{"compound": "TiMoB2", "space_group": "Amm2", "system": "(001) surface", "method": "RPBE", "adsorption energy of atomic oxygen at the GGA-RPBE level [eV]": -1.87}